Computed values

With r²SCAN+rVV10, we obtain for a free-standing (011) film of 8 cation layers cut from polar orthorhombic (Pca21) ZrO2 (polar axis c, in-plane lattice relaxed, with areas as cut, with 1 × (OH⁻ added on the positive face and H⁺ added on the negative face) per 38 Å² cell) (remark: not checked against measurements; sensitive to the arrangement of H; the k-mesh can miss a band edge) an EA (bulk band edge, positive polar face) of 2.77 eV and an electron affinity from the bulk CBM at the negative polar surface of 1.92 eV.
With one-shot HSE06 on r²SCAN+rVV10 orbitals and geometries, we obtain for a free-standing (101) film of 6 cation layers cut from polar orthorhombic (Pca21) HfO2 (polar axis c, with 1 × (OH⁻ added on the positive face and H⁺ added on the negative face) per 36 Å² cell) (remark: not checked against measurements; sensitive to the arrangement of H; the k-mesh can miss a band edge) an EA (bulk band edge, positive polar face) of 0.98 eV and an electron affinity from the bulk CBM at the negative polar surface of 0.85 eV.
With one-shot HSE06 on r²SCAN+rVV10 orbitals and geometries, we obtain for an antipolar o-Hf0.5Zr0.5O2 (210) film (Pbca, freestanding, 12 cation layers thick) (10.0 x 5.2 x 5.1 Å reference cell for hkl, interleaved Hf and Zr planes, uncovered surfaces) (remark: not checked against measurements; the k-mesh can miss a band edge) an electron affinity χ referenced to the bulk CBM on the side with the higher vacuum level of 1.39 eV and a bulk-based EA of the surface with the lower E_vac of 1.20 eV.